* zinc-blende InP in F-43m, Mo on In's site, charge +1, 2 unpaired electrons: DFT-r2SCAN Mo displacement from the ideal lattice site 0.01 Å
* zinc-blende AlAs in No. 216, Mo replacing Al (Mo_{Al}), charge +1, 2 unpaired electrons: DFT-r2SCAN Mo displacement from the ideal lattice site 0.01 Å
* 3C-SiC, Mo replacing Si (Mo_{Si}), charge +2: DFT-r2SCAN Mo displacement from the ideal lattice site 0.00 Å